Computed values

Al2Se3 (Cm) was studied in HSE06 (remark: doubtful), where its mean electron effective mass equals 0.36 m_e.
monoclinic LuNbO4(001) (No. 12) (slab thickness = 13.5 Å) was studied in HSE06, where its ionization energy equals 8.40 eV.
The (10-10) surface of Sc4RhPd2Ag (R-3m) (6.7 Å film) was studied in optB88-vdW, where its work function equals 3.53 eV.
Within r2SCAN, monoclinic In2F3(010) (No. 12) (slab thickness = 8.6 Å) is found to have an electron affinity of 3.59 eV.
Within MACE-MPA-0 (machine-learned potential), neutral tellurium on the arsenic site (site 1 of 2) in monoclinic Y6As3TeS2 (No. 12) (36-site supercell, all Δμ = 0 relative to the elemental phases) is found to have a formation energy of 1.06 eV.
orthorhombic RbAu2PSe4(010) (No. 23) (slab thickness = 12.0 Å) was studied in HSE06, where its mean distance to the nearest neighbour equals 2.458 Å, its distance between the film's outermost nuclei equals 11.35 Å and its shortest distance between two atoms equals 2.225 Å.
monoclinic TiPt3S3TeSe4 (No. 8) was studied in rev-vdW-DF2, where its volume equals 21.1 Å³/atom.
cubic MgFeIr2(110) (No. 225) (slab thickness = 4.3 Å) was studied in PBEsol+SOC, where its density of states within about 0.2 eV of the Fermi level equals 1.059 states/eV per atom, its largest spin moment on one atom equals 2.342 μB and its largest orbital moment on one atom, in size equals 0.130 μB.
Within PBEsol, Al7P4As3 (R3) is found to have a mean electron effective mass of 0.31 m_e.
Within r²SCAN+rVV10, a neutral helium interstitial in monoclinic FeTeSe (No. 10) (24-site supercell, all Δμ = 0 relative to the elemental phases) (remark: doubtful: it includes the strain energy of another functional's geometry) is found to have a formation energy of 1.98 eV.
Within PBEsol+DMFT, tetragonal Mg2Rh5NiB2 (No. 127) is found to have a largest lasting moment of a d shell in the paramagnet of 0.730 μB and a largest instantaneous moment of a d shell of 1.171 μB.
Within PBEsol, tetragonal Pd2CuIn (No. 139) is found to have a volume of 14.9 Å³/atom.
tetragonal TaNbIn (No. 107) was studied in HSE06, where its density of states within about 0.4 eV of the Fermi level equals 0.579 states/eV per atom.
monoclinic Sr2In2O5(100) (No. 12) (slab thickness = 19.2 Å) was studied in mBEEF, where its ionization energy equals 4.25 eV.
A (001) film of Ca2CdO3 (about 10 Å thick ({110} on the underlying cubic axes), with Sr for the outermost Ca) was studied in PBEsol, where its mean distance to the nearest neighbour equals 2.336 Å, its height between the outermost atoms equals 8.431 Å and its distance from a replaced site to the nearest atom of the rest of the film equals 2.374 Å.
Within r2SCAN, indium at the lead position (site 1 of 6) in trigonal Pb6SSe2Te3 (No. 156) (1 of 18 replaced) is found to have a lattice constant a of 4.468 Å, a lattice constant c of 21.79 Å, a mean distance from the doped site to its 6 nearest neighbours of 2.976 Å and a change in volume per atom of -0.647 %.
Within r²SCAN+rVV10, monoclinic Rb2HOBr(010) (No. 11) (slab thickness = 8.8 Å) is found to have an ionization energy of 4.96 eV.
Within PET-OMat-S+D3(BJ) (machine-learned potential), trigonal Sr3SSe2 (No. 164) is found to have a formation energy of -2.18 eV/atom.
Within HSE06, a neutral oxygen-site vacancy (site 1 of 2) in tetragonal Sr2AlNbO6 (No. 87) (40-atom simulation cell) is found to have a computed widest gap near the Fermi level of 3.331 eV and a computed gap between filled and empty levels of 1.224 eV.
Within HSE06, Ni3PtPd3Al (C2/c) (remark: doubtful: it includes the strain energy of another functional's geometry) is found to have a formation energy of -0.45 eV/atom.
A sheet of Nb3TeI7 (P3m1) (2 layers) was studied in HSE06+D3(BJ), where its computed band gap equals 0.76 eV.
BeZn3S4 (I-42m) was studied in PBEsol, where its volume equals 17.8 Å³/atom.
trigonal CrMoCN(11-20) (No. 156) (slab thickness = 8.3 Å) was studied in PBEsol, where its density of states within about 0.2 eV of the Fermi level equals 0.515 states/eV per atom.
Within r2SCAN, orthorhombic YWB4(010) (No. 55) (slab thickness = 11.6 Å) is found to have a surface energy of 2.70 J/m2.